At the PBEsol level, the beta-sodium thiophosphate(001) surface (slab thickness = 13.8 Å) shows a VBM depth below vacuum of 5.74 eV.
According to RPBE+D3, the wurtzite cadmium telluride(112̄0) surface (slab thickness = 7.0 Å) has a VBM depth below vacuum of 5.41 eV. As measured, CdTe (F-43m) has an ionisation energy of 5.8 eV.
At the rev-vdW-DF2 level, a two-dimensional crystal of boron nitride (Fmm2, No. 42) (3 monolayers) shows a VBM depth below vacuum of 5.88 eV.
At the HSE06@PBE level, the ferroelectric sodium nitrite(100) surface (slab thickness = 3.5 Å) shows a VBM depth below vacuum of 7.06 eV.